Computed values

[one-shot HSE06 on r2SCAN+rVV10 orbitals and geometries] substrate-free film of 7 cation planes cut parallel to (100) from a halite-type MgO crystal (Fm-3m), bare 3×3 supercell of 79 Å² with 1 Sr substituting for Mg, dopants in cation layer 2 from the surface (remark: not checked against measurements): solution energy (taking up rock-salt SrO and giving off rock-salt MgO) = 2.754 eV per Sr